DFT results

When silicon at the germanium position (Si_Ge) (5-fold site) in Fe2Ge3 in P-4c2, No. 116 (1 in 24) is calculated with SOGGA (remark: doubtful: it includes the strain energy of another functional's geometry), the substitutional energy is -0.51 eV.
We ran DFT (PBEsol) on bromine at the selenium position (Br_Se) (site 2 of 3) in Zn6S2Se3Te in Cm, No. 8 (1 in 9) (remark: doubtful) and found that its substitutional energy is 1.50 eV.
We ran HSE06 hybrid DFT on fluorine at the oxygen position (F_O) (site 1 of 3) in CaSeO4 in Cmce, No. 64 (1 in 16) and found that its substitutional energy is -0.47 eV.
When magnesium at the silicon position (Mg_Si) (next to 6 Si) in GeSi7 in R-3m, No. 166 (1 in 28) is calculated with PET-OMat-S (machine-learned potential), the substitutional energy is 0.09 eV.
When indium at the tin position (In_Sn) in antiperovskite Y3SnC (1 in 8) is calculated with MACE-MPA-0 (machine-learned potential), the substitutional energy is 0.49 eV.
When aluminum at the germanium position (Al_Ge) in SnGeSi6 in P3m1, No. 156 (1 in 4) is calculated with DFT (PBEsol), the substitutional energy is 0.52 eV.
When tantalum at the titanium position (Ta_Ti) in TiSi2 in P3_212, No. 153 (1 in 9) is calculated with DFT-LDA (remark: doubtful: it includes the strain energy of another functional's geometry), the substitutional energy is 0.10 eV.
When boron at the aluminum position (B_Al) (9-fold site) in RuAl3 in P4_2/mnm, No. 136 (1 in 24) is calculated with BEEF-vdW (remark: doubtful: it includes the strain energy of another functional's geometry), the substitutional energy is 2.11 eV.